First-principles data

When SrAgO2 [P4/mmm] is calculated with DFT-r2SCAN, the reflectance at 450 nm is 16 %, the reflectance at 550 nm is 20 %, the reflectance at 633 nm is 51 % and the reflectance at 650 nm is 54 %.
When La2Ru [Pnma] is calculated with DFT-r2SCAN, the reflectance at 450 nm is 53 %, the reflectance at 550 nm is 52 %, the reflectance at 633 nm is 53 % and the reflectance at 650 nm is 53 %.
We ran DFT-r2SCAN on SrLaAuSi3 [Fmmm] and found that its reflectance at 450 nm is 43 %, its reflectance at 550 nm is 46 %, its reflectance at 633 nm is 41 % and its reflectance at 650 nm is 41 %.
When BaIn4 [I4/mmm] is calculated with DFT-r2SCAN, the reflectance at 450 nm is 66 %, the reflectance at 550 nm is 61 %, the reflectance at 633 nm is 59 % and the reflectance at 650 nm is 58 %.